First-principles data

[DFT (r2SCAN)] AgBrH3N [P2_1/m, No. 11], P_N, on 1 of 12 sublattice sites: length of lattice vector a = 4.222 Å, b-axis length = 5.930 Å, unit-cell parameter c = 6.951 Å, average nearest-neighbor distance at the 3-coordinate dopant site = 1.407 Å, change in cell volume per atom = 2.181 %
[DFT-PBEsol] Al4N3P [P3m1], (11-20) surface, 6.5 Å film: calculated bandgap energy = 1.4 eV
[hybrid DFT (HSE06)] CuMoO4 [Cmcm]: calculated bandgap energy = 3.5 eV
[DFT (r2SCAN)] Y5Sc3P8 [R-3m]: bulk elastic modulus = 93 GPa